compound & symmetry & system & functional & remark & result & lab value \\
\hline
molybdenum germanide (MoGe) & P6/mmm, #191 & (101̄0) slab, film thickness 6.2 Å & PBEsol & doubtful: it includes the strain energy of another functional's geometry & specific surface energy 2.02 J/m² & - \\
strontium calcium magnesium oxide (SrCaMg₂O₈) & P1̄, #2 & - & PBEsol & - & one-third of the trace of the high-frequency dielectric tensor 3.320; static refractive index n(0) averaged over directions 1.822 & - \\
Si₂CGe & P3m1, #156 & (112̄0) slab, film thickness 8.6 Å & PET-OMat-S (machine-learned potential) & - & specific surface energy 0.28 J/m² & - \\
GeBiTe₂ & P2/m, #10 & - & PBEsol & - & wavenumber of the lowest-lying optical phonon at the Brillouin zone centre (negative if imaginary) -90.96 cm⁻¹ & - \\
Ag-In compound Ag₂In₅ & C2/m, #12 & neutral indium vacancy (site 3 of 3), cell size N_atoms = 28 & r2SCAN & - & average displacement of first-nearest-neighbor atoms away from the defect site -0.178 Å; maximum host-atom displacement 1.397 Å & - \\
TaNb2CN2 & Immm & Hf substituting for Nb, 25% Hf & vdW-DF-cx & - & D(E) averaged from about 0.4 eV below to about 0.4 eV above EF 0.376 states/eV per atom & - \\
ordered Sn₀.₅Si₀.₅C & R3m, #160 & (112̄0) slab, film thickness 10.0 Å & HSE06 & - & electron affinity 4.37 eV & - \\
ZrSiN₂O & Cc, #9 & - & PBEsol & - & bulk modulus B0 131 GPa & - \\
Mo₂SBr₂ & Cmcm, #63 & substitutional selenium impurity at the bromine site (2-fold site), 1 out of 12 & r2SCAN+D3(BJ) & - & lattice parameter along the a axis 17.38 Å; cell parameter along the b axis 6.577 Å; cell parameter along the c axis 11.84 Å; ⟨d⟩ from the doped site to its 2 NNs 2.539 Å; volume change per atom -1.671 % & - \\
Fe-Ni compound Fe₂Ni & P3̄m1, #164 & (101̄1) slab, film thickness 7.9 Å & PBE & - & electron work function 4.65 eV & - \\
magnesium cadmium mercury telluride (Mg₂Cd₃HgTe₆) & C2, #5 & - & r2SCAN & - & calculated band gap 1.32 eV & - \\
hafnium tungsten oxide (HfWO₅) & Pm, #6 & - & r2SCAN+rVV10 & - & V/N 13.4 Å^3/atom & - \\
MgSe & - & (11-20) film, about 8 Å thick, with Te for the outermost Se & r2SCAN & - & mean nearest-neighbour distance 2.597 Å; thickness between the outermost atoms 7.268 Å; separation between a replacement atom and the closest atom in the rest of the thin film 2.708 Å & - \\
MgGe₅O₆ & - & ultrathin sheet & HSE06 & doubtful & E_vac − E_VBM 6.01 eV & - \\
CoNiCu2 & Pmmm & (110) surface, 4.1 Å film & r2SCAN & - & D(E) averaged from about 0.2 eV below to about 0.2 eV above EF 0.689 states/eV per atom; spin polarization near EF -58.91 %; maximum local spin moment 1.998 μ_B & - \\
PdAs2 & Pa-3 & - & LDA & - & lattice parameter along the a axis 5.954 Å & a = 5.982 Å (cubic) \\
PbSi₃GeC₅ & R3m, #160 & - & r2SCAN+rVV10 & doubtful: it includes the strain energy of another functional's geometry & formation energy per atom 0.28 eV atom⁻¹ & - \\
PbGeSSe & Pmn2₁, #31 & (100) slab, film thickness 8.1 Å & HSE06 & - & calculated minimum vertical band gap 1.429 eV & - \\
alpha-Bi₂Te₃ & - & - & r2SCAN+D4 & - & calculated minimum vertical band gap 0.718 eV & smallest direct gap 0.18 eV \\
hafnium tungsten oxide (HfWO₄) & Pmn2₁, #31 & (100) slab, film thickness 7.6 Å & PBE & - & mean nearest-neighbour distance 1.968 Å; extent of the slab's atomic coordinates along the surface normal 6.323 Å; shortest interatomic distance 1.873 Å & - \\
sodium aluminum germanide (NaAlGe) & P4/nmm, #129 & (100) slab, film thickness 4.2 Å & PBE & - & electron affinity 3.06 eV & - \\
W2MoSi6 & C2/m & (001) surface, 17.9 Å film & MACE-MPA-0 (machine-learned potential) & - & specific surface energy 2.60 J/m² & - \\
Ti-Co-Ag-Al compound Ti₂Co₄AgAl & Cmmm, #65 & - & PET-OMat-S (machine-learned potential) & without LO-TO splitting & highest Γ-point phonon frequency 347 cm⁻¹ & - \\
CsCl-type ScAl & - & - & SevenNet-l3i5 (machine-learned potential) & - & V/N 19.3 Å^3/atom & - \\
CuPt-ordered InP₀.₅As₀.₅ & - & (112̄0) slab, film thickness 4.2 Å & PBE+D4 & - & calculated band gap 1.64 eV & - \\
calcium nickel silicide (CaNi₂Si₂) & I4/mmm, #139 & (100) slab, film thickness 8.0 Å & PET-OMat-S (machine-learned potential) & - & specific surface energy 1.29 J/m² & - \\
tungsten vanadium molybdenum silicide (W₂VMoSi₈) & P1̄, #2 & - & r2SCAN & doubtful: it includes the strain energy of another functional's geometry & formation energy per atom -0.37 eV atom⁻¹ & - \\
rhombohedral Sb2Se3 & R-3m & sheet, 1 layer & r2SCAN+D3(BJ) & - & electron affinity 4.79 eV & Sb2Se3 (Pnma): electron affinity 4.15 eV \\
La₂BC₃ & Amm2, #38 & - & r2SCAN & - & formation energy per atom -0.25 eV atom⁻¹ & - \\
fluorite-type AuIn₂ & - & substitutional silicon impurity at the indium site, 1 out of 16 & PBEsol & - & ΔE_sub 0.81 eV & - \\
cadmium chloride (CdCl₂) & R3̄m, #166 & ultrathin sheet, layer count 3 & SCAN & - & average electron effective mass 0.39 m0 & - \\
β-Sn3N4 & P63/m & (0001) surface, 3.4 Å film & BLYP & - & electron affinity 4.67 eV & - \\